{"compound": "amorphous Ga-Zn oxide (Ga:Zn = 2:1)", "system": "Zn atom (bonded to 5 O; 2.70 Å from the defect) at interstitial H (charge -1; as a hydroxyl; nearest metals Ga at 2.3 Å, Zn at 2.4 Å, Ga at 2.5 Å, Ga at 2.5 Å and Zn at 2.7 Å)", "method": "r2SCAN", "remark": "not checked against measurements; a learned potential made the glass; metals trap two of the electrons; includes a lasting rearrangement of the glass; without the cell's charged background, about 0.2 eV higher per unit of positive charge; with the core hole its sign may differ", "initial-state Zn 1s binding-energy shift (relative to its element's mean in the defect-free film) [eV]": 0.11, "initial-state Zn 1s binding-energy shift (relative to the same atom without the defect) [eV]": 0.78}
{"compound": "a-InGaZnO (In:Ga:Zn = 1:3:6)", "system": "Zn atom (bonded to 4 O; 3.94 Å from the defect) at interstitial H (charge +1; as a hydroxyl; nearest metals Zn at 2.4 Å, Zn at 2.4 Å, Zn at 2.6 Å, Ga at 2.8 Å and Zn at 2.8 Å)", "method": "r2SCAN", "remark": "not checked against measurements; a learned potential made the glass; includes a lasting rearrangement of the glass; without the cell's charged background, about 0.2 eV higher per unit of positive charge; with the core hole its sign may differ", "initial-state Zn 1s binding-energy shift (relative to its element's mean in the defect-free film) [eV]": -0.06, "initial-state Zn 1s binding-energy shift (relative to the same atom without the defect) [eV]": 0.09}